Simulation summary

A complex of zirconium substituting for aluminum and zirconium substituting for aluminum (ZrAl–ZrAl) in sapphire (Al<sub>2</sub>O<sub>3</sub>) (lowest-energy configuration for each charge state) was studied in DD-r2SCAN (remark: the spin is unsure; not checked against measurements), where its relaxation volume (charge 0) equals 23.2 Å³, its slope of the formation energy with tensile biaxial strain in the (001) plane (charge 0) equals -777 meV/% and its slope of the formation energy with tensile strain under uniaxial stress along [100] (charge 0) equals -274 meV/%. F on O's site next to Sc on Zr's site in monoclinic ZrO2 in P21/c (in its lowest form at each charge) was studied in HSE06 (remark: not checked against measurements), where its relaxation volume (charge +1, Fermi level at the valence band top) equals 0.5 Å³ and its relaxation volume (charge +1, Fermi level at the conduction band bottom) equals -0.1 Å³. A complex of zinc substituting for aluminum and silicon substituting for aluminum (ZnAl–SiAl) in AlN (lowest-energy configuration for each charge state) was studied in DD-r2SCAN (remark: not checked against measurements), where its relaxation volume (charge +1, Fermi level at the valence band top) equals 0.6 Å³, its relaxation volume (charge +1, Fermi level at the conduction band bottom) equals 7.7 Å³, its slope of the formation energy with tensile biaxial strain in the (001) plane (charge +1, Fermi level at the valence band top) equals 47 meV/%, its slope of the formation energy with tensile strain under uniaxial stress along [100] (charge +1, Fermi level at the valence band top, minimum over orientations) equals 11 meV/% and its slope of the formation energy with tensile strain under uniaxial stress along [100] (charge +1, Fermi level at the valence band top, maximum over orientations) equals 21 meV/%. Within HSE06, a complex of lithium substituting for zinc and silver substituting for zinc (LiZn–AgZn) in ZnO (lowest-energy configuration for each charge state) (remark: not checked against measurements) is found to have a relaxation volume (charge -1, Fermi level at the valence band top) of 2.7 Å³, a relaxation volume (charge -1, Fermi level at the conduction band bottom) of 0.2 Å³, a slope of the formation energy with tensile biaxial strain in the (001) plane (charge -1, Fermi level at the valence band top) of -6 meV/%, a slope of the formation energy with tensile strain under uniaxial stress along [100] (charge -1, Fermi level at the valence band top, minimum over orientations) of -5 meV/% and a slope of the formation energy with tensile strain under uniaxial stress along [100] (charge -1, Fermi level at the valence band top, maximum over orientations) of 0 meV/%. Within r2SCAN, a complex of hydrogen at an interstitial site and iron substituting for gallium (H<sub>i</sub>–Fe<sub>Ga</sub>) in GaN (lowest-energy configuration for each charge state) (remark: not checked against measurements) is found to have a relaxation volume (charge 0) of 7.3 Å³, a slope of the formation energy with tensile biaxial strain in the (001) plane (charge 0) of -151 meV/%, a slope of the formation energy with tensile strain under uniaxial stress along [100] (charge 0, minimum over orientations) of -65 meV/% and a slope of the formation energy with tensile strain under uniaxial stress along [100] (charge 0, maximum over orientations) of -24 meV/%. Within DD-r2SCAN, a complex of a substitutional zinc impurity and a substitutional platinum impurity (ZnSi–PtSi) in Si (lowest-energy configuration for each charge state) is found to have a relaxation volume (charge -1, Fermi level at the valence band top) of 0.0 Å³, a relaxation volume (charge -1, Fermi level at the conduction band bottom) of 2.7 Å³, a slope of the formation energy with tensile biaxial strain in the (001) plane (charge -1, Fermi level at the valence band top, minimum over orientations) of -36 meV/%, a slope of the formation energy with tensile biaxial strain in the (001) plane (charge -1, Fermi level at the valence band top, maximum over orientations) of 18 meV/%, a slope of the formation energy with tensile strain under uniaxial stress along [110] (charge -1, Fermi level at the valence band top, minimum over orientations) of -74 meV/% and a slope of the formation energy with tensile strain under uniaxial stress along [110] (charge -1, Fermi level at the valence band top, maximum over orientations) of 40 meV/%. A complex of a substitutional nitrogen impurity and a substitutional aluminum impurity (NGe–AlGe) in Ge (lowest-energy configuration for each charge state) was studied in r2SCAN, where its relaxation volume (charge -2, Fermi level at the valence band top) equals -17.6 Å³, its relaxation volume (charge -2, Fermi level at the conduction band bottom) equals -32.5 Å³, its slope of the formation energy with tensile biaxial strain in the (001) plane (charge -2, Fermi level at the valence band top, minimum over orientations) equals 85 meV/%, its slope of the formation energy with tensile biaxial strain in the (001) plane (charge -2, Fermi level at the valence band top, maximum over orientations) equals 139 meV/%, its slope of the formation energy with tensile strain under uniaxial stress along [110] (charge -2, Fermi level at the valence band top, minimum over orientations) equals -27 meV/% and its slope of the formation energy with tensile strain under uniaxial stress along [110] (charge -2, Fermi level at the valence band top, maximum over orientations) equals 118 meV/%. Within HSE06, a complex of zinc substituting for indium and magnesium substituting for indium (ZnIn–MgIn) in bixbyite In<sub>2</sub>O<sub>3</sub> (lowest-energy configuration for each charge state) (remark: not checked against measurements) is found to have a relaxation volume (charge 0) of -7.0 Å³, a slope of the formation energy with tensile biaxial strain in the (001) plane (charge 0, minimum over orientations) of 36 meV/%, a slope of the formation energy with tensile biaxial strain in the (001) plane (charge 0, maximum over orientations) of 157 meV/%, a slope of the formation energy with tensile strain under uniaxial stress along [110] (charge 0, minimum over orientations) of 6 meV/% and a slope of the formation energy with tensile strain under uniaxial stress along [110] (charge 0, maximum over orientations) of 83 meV/%. F on O's site next to Ti on Hf's site in HfZrO4 in Pc (an ordered alloy, in its lowest form at each charge) was studied in DD-r2SCAN (remark: not checked against measurements), where its relaxation volume (charge 0) equals -1.3 Å³. A complex of a missing oxygen atom and zirconium substituting for silicon (VO–ZrSi) in α-quartz SiO<sub>2</sub> in P3<sub>2</sub>21 (lowest-energy configuration for each charge state) was studied in r2SCAN (remark: not checked against measurements), where its relaxation volume (charge 0) equals 14.9 Å³, its slope of the formation energy with tensile biaxial strain in the (001) plane (charge 0) equals -62 meV/%, its slope of the formation energy with tensile strain under uniaxial stress along [100] (charge 0, minimum over orientations) equals -57 meV/% and its slope of the formation energy with tensile strain under uniaxial stress along [100] (charge 0, maximum over orientations) equals 12 meV/%. Within r2SCAN, a complex of lithium substituting for magnesium and gallium substituting for magnesium (LiMg–GaMg) in MgO (lowest-energy configuration for each charge state) (remark: not checked against measurements) is found to have a relaxation volume (charge 0) of -2.0 Å³, a slope of the formation energy with tensile biaxial strain in the (001) plane (charge 0, minimum over orientations) of 27 meV/%, a slope of the formation energy with tensile biaxial strain in the (001) plane (charge 0, maximum over orientations) of 35 meV/%, a slope of the formation energy with tensile strain under uniaxial stress along [110] (charge 0, minimum over orientations) of 13 meV/% and a slope of the formation energy with tensile strain under uniaxial stress along [110] (charge 0, maximum over orientations) of 20 meV/%. H migration by the interstitial mechanism in Ta4N3 in I4/mmm (at the highest saddle for diffusion within the (001) plane, H next to 2 Ta and 1 N) was studied in r2SCAN (remark: rough, from a coarse k-mesh), where its relaxation volume equals 4.8 Å³. Within DD-r2SCAN, sodium substituting for gallium (NaGa) in GaAs (lowest-energy configuration for each charge state) is found to have a relaxation volume (charge -1, Fermi level at the valence band top) of 13.1 Å³, a relaxation volume (charge -1, Fermi level at the conduction band bottom) of -5.2 Å³, a slope of the formation energy with tensile biaxial strain in the (001) plane (charge -1, Fermi level at the valence band top) of -70 meV/%, a slope of the formation energy with tensile strain under uniaxial stress along [110] (charge -1, Fermi level at the valence band top, minimum over orientations) of -44 meV/% and a slope of the formation energy with tensile strain under uniaxial stress along [110] (charge -1, Fermi level at the valence band top, maximum over orientations) of -25 meV/%. Within HSE06, a complex of tin substituting for hafnium and lanthanum substituting for hafnium (SnHf–LaHf) in monoclinic HfO<sub>2</sub> (lowest-energy configuration for each charge state) (remark: not checked against measurements) is found to have a relaxation volume (charge 0) of 15.2 Å³. A complex of fluorine substituting for oxygen and aluminum substituting for scandium (FO–AlSc) in cubic Sc<sub>2</sub>O<sub>3</sub> (lowest-energy configuration for each charge state) was studied in r2SCAN (remark: not checked against measurements), where its relaxation volume (charge 0) equals -5.5 Å³. Within r2SCAN, manganese substituting for indium (MnIn) in InP (lowest-energy configuration for each charge state) is found to have a relaxation volume (charge -1, Fermi level at the valence band top) of -8.2 Å³, a relaxation volume (charge -1, Fermi level at the conduction band bottom) of -21.9 Å³, a slope of the formation energy with tensile biaxial strain in the (001) plane (charge -1, Fermi level at the valence band top) of 32 meV/% and a slope of the formation energy with tensile strain under uniaxial stress along [110] (charge -1, Fermi level at the valence band top) of 16 meV/%.